With the study of doping limits (r2SCAN+rVV10, against HSE06's band edges), we obtain for CsNdS2 [R-3m] a p-type dopability limit above the valence band edge of 0.03 eV, an n-type doping limit below the CBM of -0.92 eV and a larger of the doping-limit offsets E_C − E_lim(n) and E_lim(p) − E_V of 0.03 eV. With r2SCAN+rVV10, we obtain for an orthorhombic AgInS2(011) slab [Pna2_1, #33] a γ_surf of 0.6 J/m². Calculations on tetragonal Li7BiTe2 [I4/mmm, #139] with HSE06 yield a calculated direct gap E_g^dir of 2.20 eV and a calculated fundamental gap including spin–orbit effects of 1.25 eV. With RPBE, we obtain for the (119) surface of Pd8Au7In3 [Amm2] a DFT-RPBE adsorption energy E_ads of H of -0.26 eV. Calculations on monoclinic GdHf3Ti7TaO24 [Pm, #6] with r2SCAN (remark: the magnetic order is undecided) yield a maximum magnetic moment on an individual atom of 6.82 μ_B and a magnetic polarization J of 0.19 T. Calculations on monoclinic LuAgV2O7 [C2, #5] with HSE06 yield a calculated band gap of 3.8 eV. With r2SCAN+D4, we obtain for monoclinic La6(NH2)2As5 [C2/m, #12] a crystallographic density D_x of 5.41 g/cc, a signed distance to the hull of all other phases (positive above) of 58 meV per atom and a DOS(E_F) of 0.21 per eV per atom. With r2SCAN, we obtain for an orthorhombic Sm2Pt3Ge5(121) slab [Ibam, #72] a work function Φ of 3.4 eV. Calculations on the (001) surface of Pr10Ge6O27 [P1] with r2SCAN yield a γ_surf of 1.0 J/m². Calculations on hexagonal Ti13Nb2Al3Sb9 [P6_3/mcm, #193] with r2SCAN yield a calculated band gap of 0.0 eV. With r2SCAN+U, scaled to measurement, we obtain for monoclinic CaLaLuHfO6 [Pc, #7] a Mn²⁺ emission energy (r2SCAN+U) of 2.10 eV. Calculations on trigonal Th2N2Te [P-3m1, #164] with HSE06 yield a calculated band gap of 1.4 eV. With r2SCAN, we obtain for Ir4SnSb3 [Pmmn] a volume of 19 Å³ per atom. Calculations on monoclinic Sb3O4F7 [P2_1/m, #11] with r2SCAN+rVV10 yield a modulus of rigidity of 31 GPa and an E-modulus of 73 GPa. Calculations on B8 BaO (compare: structure) with RPBE yield a GGA-RPBE atomic volume of 21.73 Å³ per atom and an E_form (GGA-RPBE) of -2.328 eV per atom. When BaO (Fm-3m) is measured, the formation enthalpy is -559 kJ/mol (298 K). With r2SCAN+rVV10, we obtain for orthorhombic BaHf6N8 [Pmm2, #25] a crystallographic density D_x of 10.41 g/cc, a signed distance to the hull of all other phases (positive above) of 27 meV per atom and an E_coh per atom of 7.24 eV per atom.